Simulation summary

Formula & Case & Theory & Remark & Result \\
\hline
bulk InSb (F-43m) in which 1.56% of the antimony sites are occupied by selenium (impurity density 2.3×10²⁰ cm⁻³) & neutral dopant repeated periodically, cell clamped at the dopant-free r2SCAN+rVV10 lattice, SO coupling ignored & r2SCAN meta-GGA & the same calculation in HSE06 missed its lab check & shift of the absorption onset to higher energy on filling the rigid bands of the undoped host with as many electrons 0.889 eV; m*$_{opt}$ (undoped host, rigid bands, same electron concentration) 0.161 m_e; unscreened plasma energy of the undoped host in the rigid-band approximation at the same electron concentration 1.39 eV \\
bulk GaSb (F-43m) in which 3.12% of the gallium sites are occupied by magnesium (impurity density 5.5×10²⁰ cm⁻³) & neutral dopant repeated periodically, cell clamped at the dopant-free r2SCAN+rVV10 lattice, SO coupling ignored & LAK on r2SCAN geometries & the same calculation in HSE06 missed its lab check & upward shift of the absorption onset energy 0.470 eV; hole Drude effective mass 0.337 m_e; bare plasma energy 1.50 eV \\
bulk ZnTe (F-43m) in which 3.12% of the zinc sites are occupied by lithium (impurity density 5.6×10²⁰ cm⁻³) & neutral dopant repeated periodically, cell clamped at the dopant-free r2SCAN+rVV10 lattice, SO coupling ignored & LAK on r2SCAN geometries & the same calculation in HSE06 missed its lab check & ΔE$_{BM}$ (pristine host, rigid-band model, equal hole density) 0.291 eV; optical m* (undoped host, RBA, same hole density p) 0.528 m_e; bare plasma energy for the same number of holes in the rigid bands of the undoped host 1.21 eV \\
ZnSe (F-43m) with Cl on 6.25% of the Se sites (1.4×10²¹ cm⁻³) & periodic array of neutral dopants, at the undoped r2SCAN lattice, no spin-orbit coupling & HSE06 on r2SCAN geometries & this method missed its lab check; the sampled k-points may miss some valleys & blue shift of the absorption edge of the undoped host at the same electron concentration in jellium 1.495 eV; optical mass of the pristine host at the same free-electron density with compensating jellium 0.388 m_e; intraband plasma frequency of the pure host at equal electron doping with a homogeneous neutralizing background 2.21 eV \\
O-substituted AlN (P63mc, N-site dopant fraction 2.78%, dopant concentration 1.3×10²¹ cm⁻³) & neutral dopants on a regular lattice, r2SCAN cell of the dopant-free crystal, SOC off & HSE06 on r2SCAN geometries & this method missed its lab check; the sampled k-points may miss some valleys & blue shift of the absorption edge of the undoped host at the same electron concentration in jellium 0.875 eV; optical mass of the pristine host at the same free-electron density with compensating jellium 0.472 m_e; intraband plasma frequency of the pure host at equal electron doping with a homogeneous neutralizing background 1.97 eV \\
heavily zinc-doped GaAlAs$_2$ (P-4m2) with 12.5% aluminum-site substitution (1.4×10²¹ cm⁻³) & neutral dopants arranged periodically in an ordered alloy, fixed undoped r2SCAN cell, without spin-orbit interaction & HSE06 on r2SCAN geometries & this method missed its lab check & ΔE$_{BM}$ (pristine host, rigid-band model, equal hole density) 0.389 eV; optical m* (undoped host, RBA, same hole density p) 0.494 m_e; bare plasma energy for the same number of holes in the rigid bands of the undoped host 1.95 eV \\
Zn$_2$SnO$_4$ (P$_{4122}$), with 12.5% of Zn replaced by Mo (3.1 × 10^21 cm^-3) & ordered array of neutral impurities, 6 nearest-neighbor O, pure host's r2SCAN lattice, spin-orbit coupling neglected & r2SCAN meta-GGA & the same calculation in HSE06 missed its lab check & shift of the absorption onset to higher energy on filling the rigid bands of the undoped host with as many electrons 1.912 eV; m*$_{opt}$ (undoped host, rigid bands, same electron concentration) 0.591 m_e; unscreened plasma energy of the undoped host in the rigid-band approximation at the same electron concentration 2.68 eV \\
γ-InSe (R3m) with Cd on 2% of the In sites (3.4×10²⁰ cm⁻³) & bulk layered crystal, periodic array of neutral dopants, site beside 3 Se and 1 In (in its layer's upper half, along z), at the undoped r2SCAN+rVV10 lattice, site symmetry 3m, no spin-orbit coupling & r2SCAN on r2SCAN+rVV10 geometries & the same calculation in HSE06 missed its lab check; another form is close in energy, and other methods may prefer it & upward shift of the absorption onset energy 0.446 eV; hole Drude effective mass 0.496 m_e; bare plasma energy 0.972 eV \\
InSb (F-43m) with Cd on 3.12% of the In sites (4.5×10²⁰ cm⁻³) & periodic array of neutral dopants, at the undoped r2SCAN+rVV10 lattice, no spin-orbit coupling & TASK on r2SCAN geometries & the same calculation in HSE06 missed its lab check & upward shift of the absorption onset energy 0.408 eV; hole Drude effective mass 0.365 m_e; bare plasma energy 1.30 eV \\
In2O3 (Ia-3) with Cl on 1.04% of the O sites (4.8×10²⁰ cm⁻³) & periodic array of neutral dopants, at the undoped r2SCAN lattice, no spin-orbit coupling & r2SCAN meta-GGA & the same calculation in HSE06 missed its lab check & shift of the absorption onset to higher energy on filling the rigid bands of the undoped host with as many electrons 0.854 eV; m*$_{opt}$ (undoped host, rigid bands, same electron concentration) 0.329 m_e; unscreened plasma energy of the undoped host in the rigid-band approximation at the same electron concentration 1.41 eV \\